DFT results

Formula & Case & Functional & Remark & Quadrupole coupling C_Q of ¹⁷O [MHz] & Field-gradient asymmetry η \\
\hline
InGaZnO$_{4}$ (amorphous, quench rate = 270 K/ps) & O atom (bonded to 2 In and 2 Ga; 2.96 Å from the defect) at interstitial H (charge -1; as H on metal; nearest metals Ga at 1.7 Å, In at 2.0 Å, In at 2.7 Å, Ga at 3.1 Å and Ga at 3.1 Å) & r2SCAN meta-GGA & such values missed their lab check; a learned potential made the glass; usually not the lowest form at this charge & 1.33 & 0.42 \\